* Ti6CuTe2 (P-62m), (10-10) surface, 6.1 Å film: PBEsol+DMFT max. long-lived d moment (PM state) 0.560 μB, largest instantaneous d-shell magnetic moment 1.757 μB, quasiparticle mass renormalization 1.440
* NbHfS2Te2 (P2/m, no. 10), sheet, 1L: PBEsol+DMFT max. long-lived d moment (PM state) 0.309 μB, largest instantaneous d-shell magnetic moment 1.742 μB, quasiparticle mass renormalization 1.137
* CuF3 (P6322), Zn substituting for Cu, 1 in 6: PBEsol+DMFT max. long-lived d moment (PM state) 1.778 μB, largest instantaneous d-shell magnetic moment 1.835 μB
* VMo2Se6 (Cm, no. 8): PBEsol+DMFT max. long-lived d moment (PM state) 0.405 μB, largest instantaneous d-shell magnetic moment 1.849 μB
* TiZr5C6 (P-1, no. 2): PBEsol+DMFT max. long-lived d moment (PM state) 0.000 μB, largest instantaneous d-shell magnetic moment 1.475 μB
* Be3Mn4Si3O12S (P-43n): PBEsol+DMFT (remark: not the ground state) max. long-lived d moment (PM state) 4.859 μB, largest instantaneous d-shell magnetic moment 4.873 μB
* In4MnCaSe8 (R3m, no. 160), sulfur substituting for selenium (S_Se) (next to 4 In), 1 out of 16: PBEsol+DMFT max. long-lived d moment (PM state) 4.527 μB, largest instantaneous d-shell magnetic moment 4.567 μB
* RhNi3 (Pm-3m): PBEsol+DMFT max. long-lived d moment (PM state) 0.248 μB, largest instantaneous d-shell magnetic moment 1.224 μB, quasiparticle mass renormalization 1.776
* Heusler AlCo2Nb (Fm-3m, no. 225), scandium substituting for niobium (Sc_Nb), 1 out of 8: PBEsol+DMFT max. long-lived d moment (PM state) 0.593 μB, largest instantaneous d-shell magnetic moment 1.709 μB
* Mn3Ge (Pm-3m), Pt substituting for Ge, 1 in 8: PBEsol+DMFT max. long-lived d moment (PM state) 1.973 μB, largest instantaneous d-shell magnetic moment 2.633 μB
* ordered Ta0.75Nb0.25B (Pm-3m, no. 221): PBEsol+DMFT max. long-lived d moment (PM state) 0.065 μB, largest instantaneous d-shell magnetic moment 1.636 μB, quasiparticle mass renormalization 1.012
* NiNaO2 (Pmmn, no. 59): PBEsol+DMFT max. long-lived d moment (PM state) 0.986 μB, largest instantaneous d-shell magnetic moment 1.325 μB
* Ga2CoRu (110) (Fm-3m, no. 225), 4.1-Å-thick slab: PBEsol+DMFT max. long-lived d moment (PM state) 1.348 μB, largest instantaneous d-shell magnetic moment 1.727 μB, quasiparticle mass renormalization 3.747
* FeCo4Ni7 (P-1), (001) surface, 6.0 Å film: PBEsol+DMFT max. long-lived d moment (PM state) 2.476 μB, largest instantaneous d-shell magnetic moment 2.716 μB
* Al2NiO4 spinel, arsenic substituting for aluminum (As_Al), with 6.25% arsenic: PBEsol+DMFT max. long-lived d moment (PM state) 1.922 μB, largest instantaneous d-shell magnetic moment 1.945 μB
* Ni2AgAsO6 (R3, no. 146): PBEsol+DMFT max. long-lived d moment (PM state) 1.838 μB, largest instantaneous d-shell magnetic moment 1.895 μB
* AlPtMnTi (F-43m, no. 216), silver substituting for platinum (Ag_Pt), 1 out of 8: PBEsol+DMFT max. long-lived d moment (PM state) 0.288 μB, largest instantaneous d-shell magnetic moment 1.803 μB
* FeMn2Sr3O9 (P3m1, no. 156), rubidium substituting for strontium (Rb_Sr) (site 2 of 3), 1 out of 9: PBEsol+DMFT max. long-lived d moment (PM state) 3.350 μB, largest instantaneous d-shell magnetic moment 3.550 μB
* Cr2MnTeO8 (Cmmm, no. 65), neutral antisite tellurium on the chromium sublattice (Te_Cr), calculated in a cell of 24 atoms: PBEsol+DMFT (remark: not the ground state) max. long-lived d moment (PM state) 2.841 μB, largest instantaneous d-shell magnetic moment 3.022 μB
* CuAuPtTi (100) (I-4m2, no. 119), 7.8-Å-thick slab: PBEsol+DMFT max. long-lived d moment (PM state) 0.256 μB, largest instantaneous d-shell magnetic moment 1.629 μB, quasiparticle mass renormalization 1.173
* Mn4Co8Zn3In (Pm-3m): PBEsol+DMFT max. long-lived d moment (PM state) 3.189 μB, largest instantaneous d-shell magnetic moment 3.417 μB
* Pt7Co5 (Cm, no. 8): PBEsol+DMFT max. long-lived d moment (PM state) 1.323 μB, largest instantaneous d-shell magnetic moment 1.808 μB
* AlCo2Hf (Fm-3m, no. 225): PBEsol+DMFT max. long-lived d moment (PM state) 0.367 μB, largest instantaneous d-shell magnetic moment 1.415 μB
* LaRhNiSnSb (P4/nmm), (100) surface, 8.8 Å film: PBEsol+DMFT max. long-lived d moment (PM state) 0.108 μB, largest instantaneous d-shell magnetic moment 1.180 μB, quasiparticle mass renormalization 1.171